First-principles data

DFT-r2SCAN predicts that CaNiN in #123 (-1.6% uniaxial strain parallel to [001]) has a density of states within about 0.2 eV of the Fermi energy of 0.447 states/eV per atom, an avg. Fermi velocity vF of 5.058 10⁵ m/s, an energy difference ΔE with respect to the unstrained lattice of 5.984 meV per atom and a σ (uniaxial, tension positive) of -8.550 GPa.
DFT (LDA) gives Mn2AlIn in #123 a density of states within about 0.2 eV of the Fermi energy of 0.606 states/eV per atom, an avg. Fermi velocity vF of 3.836 10⁵ m/s, a spin polarization P close to the Fermi level of -38.15 % and a largest atomic spin magnetic moment of 2.284 μB.
DFT (LDA) predicts that Yb2AgAuIn4 in #38 (+3% uniaxial strain parallel to [010]) has a density of states within about 0.2 eV of the Fermi energy of 0.347 states/eV per atom.
optB88-vdW gives Ta7V in #166 a density of states within about 0.2 eV of the Fermi energy of 1.425 states/eV per atom.
r2SCAN+rVV10 predicts that Y3O2 in #166 (constrained to the Y3N2 lattice) (remark: doubtful: the average over energy may be far from the value at the Fermi level itself, and can even change the other way) has a density of states within about 0.2 eV of the Fermi energy of 0.711 states/eV per atom.
r2SCAN+rVV10 predicts that CoSe2 in C2/m (at 3 GPa) has a density of states within about 0.2 eV of the Fermi energy of 0.279 states/eV per atom.
PBEsol+SOC predicts that TiPdAu in #107 has a density of states within about 0.2 eV of the Fermi energy of 0.516 states/eV per atom.
DFT (LDA) gives Ca2Ni2O5 in #123 ((110) plane strained biaxially by +3.6%, remaining dimensions unchanged) a density of states within about 0.2 eV of the Fermi energy of 0.762 states/eV per atom.
HISS predicts that Pt3Ni4Cu in I4/mmm (at 5 GPa) has a density of states within about 0.2 eV of the Fermi energy of 0.332 states/eV per atom, a spin polarization P close to the Fermi level of -30.63 % and a largest atomic spin magnetic moment of 0.957 μB.
AM05 predicts that Zr2TaC2 in C2/c has a density of states within about 0.2 eV of the Fermi energy of 0.401 states/eV per atom.
DFT-PBEsol gives PtNi8 in #139 a density of states within about 0.2 eV of the Fermi energy of 1.661 states/eV per atom, a spin polarization P close to the Fermi level of -74.65 % and a largest atomic spin magnetic moment of 0.661 μB.
WC gives Cu2HgGeSeTe3 in #8 (biaxial ε∥ = -1.2%, (001) plane) a density of states within about 0.2 eV of the Fermi energy of 0.065 states/eV per atom.